BaAu2O4 (I41/a) / PBE0 / calculated widest gap near the Fermi level 3.886 eV / calculated gap between filled and empty levels 3.886 eV
trigonal TiSeTe (P3m1, no. 156), two-dimensional crystal, 1 layer / r2SCAN+rVV10 / calculated band gap 0.00 eV
rhombohedral IrRu3Se8 (R-3, no. 148) / MACE-MPA-0 (machine-learned potential) / transverse speed of sound in a polycrystal 3.460 km/s / elastic Debye temperature 434.6 K
trigonal AlB2P2As (P3m1, no. 156), (11-20) surface plane, 3.5 Å film / PET-OMAD-S (machine-learned potential) / surface energy 0.85 J/m²
ReSSe, two-dimensional crystal / LDA / density of states within about 0.4 eV of the Fermi level 0.542 states/eV per atom
monoclinic Cd3Hg2STe4 (Cm, no. 8) / LDA / energy of mixing from Hg5STe4 and Cd5STe4 in the Imm2 structure 5.381 meV/atom
Si2AsP, Ge-on-As substitution (Ge(As)) (site 2 of 3) in a sheet, 11.1% Ge / PBE / height between the outermost atoms 4.819 Å / change in area per atom -0.814 %
α-GeTe (R3m), (11-20) surface, 8.3 Å film / RPBE (remark: doubtful: it includes the strain energy of another functional's geometry) / surface energy 0.05 J/m²
monoclinic GePbSi2C3Sn (Pm, no. 6) / PBEsol / volume 15.8 Å³ per atom
tetra-auricupride (AuCu), (110) surface plane, 6.1 Å film / PBE / work function 4.95 eV
PtAl2 (I4/mcm), (100) surface, 6.1 Å film / PBE / work function 3.81 eV
orthorhombic CoNiPtSi6 (Imm2, no. 44) / PBE / density of states within about 0.4 eV of the Fermi level 0.173 states/eV per atom
tetragonal SnGeO4 (I-4m2, no. 119), (100) surface plane, 7.8 Å film / RPBE (remark: doubtful: it includes the strain energy of another functional's geometry) / surface energy 0.52 J/m²
Sb4AsTe4Br, neutral Te vacancy (site 2 of 4) in a sheet, 20-atom cell / PBEsol (remark: doubtful) / work function 4.93 eV
tetragonal LiPd2Tl (I4/mmm, no. 139), Cd-on-Tl substitution (Cd(Tl)), 1 in 8 / LAK (remark: doubtful: it includes the strain energy of another functional's geometry) / substitution energy -0.65 eV
rhombohedral CSi7 (R3, no. 146), P-on-Si substitution (P(Si)) (site 3 of 3), 1 in 28 / WC (remark: doubtful: it includes the strain energy of another functional's geometry) / substitution energy 0.19 eV